Calculated properties

adlayer of RuCp on Al-terminated RuAl(100), 1.61 nm² cell by rev-vdW-DF2 (remark: a forced packing, past saturation; the program warned about an electronic state) => work function (5.6 per nm²) 4.21 eV, mean Bader charge per adsorbate (5.6 per nm²) -1.21 e
the aqueous cleavage of the Zr-O bond of Zr(OH)3-OZr(OH)3 (a cluster model of ZrO2) by HF2⁻, 3 further explicit waters, etchant at 1 mol/L, a path on which the metal first binds the new group by PBE0-D3(BJ)/SMD//B3LYP-D4 (remark: this method missed its lab check; includes the metal's uptake of water; the metal may hold too few waters; forms with a further bridge, which can be much lower, were left out) => Gibbs energy of the third intermediate relative to the separated reactants (with the bond whole and a new group other than water on the metal, 25 °C) -93.5 kJ/mol, Gibbs energy of the fourth transition state relative to the separated reactants (2 H transfers, 25 °C) -60.0 kJ/mol, Gibbs energy of the fourth intermediate relative to the separated reactants (with the bond whole and a new group other than water on the metal, 25 °C) -62.3 kJ/mol, Gibbs energy of the fifth transition state relative to the separated reactants (Zr-O breaks, 25 °C) -54.4 kJ/mol, Gibbs energy of the product complex relative to the separated reactants (25 °C) -75.7 kJ/mol
gas-phase reaction GeEt4 + H2O → GeEt3(OH) + C2H6 by transition-state theory on ωB97M(2)//PBE0-D3(BJ) (remark: not checked against measurements; the barrier from the reactants' complex may be much higher) => log10 of the rate per molecule in s⁻¹ under 100 Pa of the co-reactant (200 °C) -21.4, log10 of the rate per molecule in s⁻¹ under 100 Pa of the co-reactant (300 °C) -17.1, log10 of the rate per molecule in s⁻¹ under 100 Pa of the co-reactant (400 °C) -14.1
CHNC adsorbed on Ni(111) by RPBE//rev-vdW-DF2 (remark: the same calculation in rev-vdW-DF2 missed its lab check) => formation energy (against CH4(g), NH3(g) and H2(g)) 4.94 eV
gas-phase reaction PBr3 + NH3 → PBr2(NH2) + HBr by ωB97M(2)//PBE0-D3(BJ) (remark: not checked against measurements; the barrier from the reactants' complex may be much higher) => activation enthalpy at 298 K (one step, from separated reactants) 26.5 kJ/mol
the gas-phase reaction P(NEt2)3 + NH3 → P(NH2)(NEt2)2 + HNEt2 by ωB97M(2)//PBE0-D3(BJ) (remark: not checked against measurements) => reaction enthalpy at 298 K 8.7 kJ/mol
p(2×2)-O/Ir(111) (0.25 ML, fcc hollow), C atom (bonded to H, 2 C and Hf; one of 5 alike) of intact adsorbed HfCp(NMe2)3, coverage 0.98 per nm² by r²SCAN+rVV10 => bond length C-H 1.08 Å, shortest bond length C-C 1.41 Å, longest bond length C-C 1.42 Å, bond length C-Hf 2.52 Å, height above the adsorbate-free surface's top heavy atom 3.3 Å
L10 TiGa [P4/mmm], r2SCAN structure by r²SCAN + Boltzmann transport with a constant mean free path (remark: this method missed its lab check) => apparent carrier density from the size of the mean Hall coefficient at 295 K 18.7 ×10²² cm⁻³, Hall mobility at 295 K per nm of mean free path 0.340 cm²/(V s)
Cl⁻ + NO2⁺ ion-pair channel of gas-phase ClNO2 under electron impact by PBE0-D3(BJ)//ωB97X-D3(BJ) (remark: not checked against measurements) => thermochemical threshold energy at 0 K 7.67 eV
zinc blende AlN with Ca on 16.7% of the cation sites and V on 8.33% of the cation sites, stress-free, one quasi-random Al36Ca8V4N48 cell by DFT (LDA) (remark: not checked against measurements) => lattice constant a 4.478 Å
breakdown of CHNH2 already adsorbed on Co/Si-terminated CoSi(100) into NH2* and CH* by harmonic transition-state theory on r²SCAN+rVV10//rev-vdW-DF2 (remark: the same calculation in rev-vdW-DF2 missed its lab check on barriers; the energy of spin polarization is rev-vdW-DF2's; the slab's lower magnetic state isn't used) => log10 of the backward rate constant in s⁻¹ (300 °C, per site at unit coverages) -2.9
the gas-phase reaction Mo(CH2CHCHCH2)3 → Mo(CH2CHCHCH2)2 + CH2CHCHCH2 by a collision-limit estimate on r²SCAN-D4//PBE0-D3(BJ) with Lindemann falloff (remark: not checked against measurements; a ground state's spin is unsure; the products need a change of spin) => log10 of an upper bound on the rate constant in s⁻¹ (300 °C, in 100 Pa of N2) 5.9
O vacancy near the interface of SiO2 on Si0.5Ge0.5(001) strained to Si, 0.9 Å into the Si0.5Ge0.5 from interface 1, total charge 0, reaction: Si-Si + H2 → Si-H + H-Si by r²SCAN + harmonic transition-state theory (remark: one path at one site in one model; only H's modes are counted; no tunnelling; not checked against measurements) => kinetic isotope effect on the reverse rate, hydrogen over deuterium (at 125 °C) 2.1, kinetic isotope effect on the reverse rate, hydrogen over deuterium (at 400 °C) 1.7
H:In0.5Ga0.5P(001)-2×2, reaction PH3(g) + H* → PH2* + H2(g) (exchange with a surface group; the molecule's H atom bonds to the surface group's H atom, and the rest of the molecule stays on the surface) at a surface P atom, one H on each dimer, 1.28 nm² cell by r²SCAN+rVV10 (remark: one random arrangement of the alloy) => zero-point correction to the activation barrier (from the adsorbed state) -0.09 eV, zero-point correction to the transition-state energy (relative to the separated reactants) -0.05 eV, zero-point correction to the adsorption energy before reaction 0.04 eV, zero-point correction to the reaction energy (from the separated reactants to the separated products) -0.12 eV
B2 YIn, r2SCAN structure by LAK + Boltzmann transport with a constant relaxation time (remark: the same calculation in r2SCAN missed its lab check on Hall coefficients for a constant mean free path) => ordinary weak-field Hall coefficient at 295 K (negative if electron-like) -12.2 ×10⁻¹⁰ m³/C
reaction AlH2(Me-amd)* → AlH(Me-amd)* + H* on Al/Ni-terminated NiAl(110), Me-amd: N,N'-dimethylacetamidinate by rev-vdW-DF2 => Al-H distance in the transition state (breaking bond) 2.33 Å, magnitude of the transition state's imaginary frequency (rigid slab) 292 cm-1, net Bader charge on the adsorbate in the transition state 0.40 e, zero-point correction to the forward barrier -0.04 eV